In experiments on unstrained O3V2 (R-3c), the ordered moment is 1.2 μB (for V).
Q: What does GGA-PBEsol give for karelianite (O3V2) (biaxially strained by -3% in the (10-10) plane)?
A: The density of states N(E) averaged over approximately E_F ± 0.2 eV is 0.410 states/eV per atom, the spin polarization near the Fermi level is 41.40 %, the max. atomic spin moment m_s is 0.829 μ_B, the strain energy is 20.76 meV/atom and the average of the two in-plane principal stresses (tension taken as positive) is -10.98 GPa.

Q: What does HSE give for PbSn [R-3m] (-1% uniaxial strain along [1-100])?
A: The calculated energy gap is 0.00 eV.

Q: What does PBEsol+D3(BJ) give for AgF6InRb [C2] (remark: doubtful: the average over energy may be far from the value at the Fermi level itself, and can even change the other way)?
A: The density of states N(E) averaged over approximately E_F ± 0.2 eV is 0.627 states/eV per atom.

Task: estimate the HSE result for CdGa2ZnZr8 [P422].
Answer: formation energy -0.26 eV/atom

Task: estimate the LDA result for CoGaPtTi [I-4m2] (under an applied pressure of 8 GPa).
Answer: density of states N(E) averaged over approximately E_F ± 0.2 eV 0.415 states/eV per atom and Fermi velocity averaged over the Fermi surface 2.295 10⁵ m/s

Task: estimate the HSE06+BSE result for AlInN4Sc2 [R-3m] (biaxially strained by +1.5% in the (0001) plane).
Answer: 589 nm refractive index with excitonic contributions included 2.859

Q: What does mBEEF give for Ba2GaO6V [Fm-3m]?
A: The atomic volume is 12.4 Å³ per atom.

Task: estimate the rMGGAC result for CGeSi2 [P63mc] ((0001) plane strained biaxially by -2.25%, remaining dimensions unchanged).
Answer: density of states N(E) averaged over approximately E_F ± 0.2 eV 0.149 states/eV per atom

Task: estimate the PET-MAD-S 1.6 (machine-learned potential) result for Ga2N2V5Zr [Amm2].
Answer: atomic volume 12.5 Å³ per atom

Q: What does r²SCAN give for BeCd3Te5Zn [R3m]?
A: The formation energy is -0.49 eV/atom.

When AlB2 (P6/mmm) is measured, the bulk modulus is 170 GPa.
Task: estimate the PET-OMAD-S (machine-learned potential) result for AlB2 [P6/mmm].
Answer: bulk modulus K 185 GPa

Task: estimate the GGA-PBEsol result for IrRu7 [Fm-3m].
Answer: density of states N(E) averaged over approximately E_F ± 0.2 eV 0.966 states/eV per atom, VRH shear modulus G 221.1 GPa, VRH-averaged elastic modulus E 547.8 GPa, elastic stiffness c11 554.1 GPa, elastic stiffness c12 247.5 GPa and elastic stiffness c44 282.6 GPa